Computed values

ScBiS3 [P-1, #2], P-1 order with 75% unlike pairs by DFT-PBEsol => E_form -1.12 eV per atom
BaSr3Pb4Bi4S2 [Amm2, #38] by BLYP (remark: doubtful: it includes the strain energy of another functional's geometry) => E_form -0.60 eV per atom
CaYSeS [R3m, #160] by MS2 (remark: doubtful: it includes the strain energy of another functional's geometry) => E_form -2.10 eV per atom
YSc2Te3 [P-3m1, #164] by DFT-r2SCAN => density of states N(E) averaged over approximately E_F ± 0.2 eV 0.687 states/eV per atom
CdSnSSe [Pmm2, #25], at 8 GPa by DFT (LDA) => density of states N(E) averaged over approximately E_F ± 0.2 eV 0.238 states/eV per atom
YNiGe2 [Cmcm, #63] by DFT-PBEsol => cell volume per atom 17.2 A^3/atom
TaTiIr10 [Pmmm, #47], -1% biaxial strain in the (001) plane by DFT-r2SCAN => a-axis lattice constant 3.831 Å, lattice parameter b 3.837 Å, lattice parameter c 11.74 Å, density 20.69 g/cc, mean distance to the closest neighbouring atom 2.703 Å, min. Ti–1NN distance 2.690 Å
MgHgPb2P4 [I-4] by PBEsol+D3 => cell volume per atom 25.8 A^3/atom
Sc4AsO4 [I4/m, #87] by DFT-PBEsol => density of states N(E) averaged over approximately E_F ± 0.2 eV 0.244 states/eV per atom
HfCuGe [P63/mmc] by r²SCAN-L => E_form -0.41 eV per atom
Mn2Rh3Sb [P-3m1, #164] by DFT-HSE06 (remark: doubtful: it includes the strain energy of another functional's geometry) => E_form -0.74 eV per atom
YCo2Sb2 [I4/mmm, #139] by DFT-PBEsol => density 7.979 g/cc, mean distance to the closest neighbouring atom 2.608 Å, a-axis lattice constant 4.188 Å, lattice parameter c 10.69 Å, average nearest-neighbor distance at the 5-coordinate Sb site 2.520 Å